Na2ThCl6 [P-31m] was studied in r2SCAN+rVV10, where its volume equals 27.3 Å³/atom.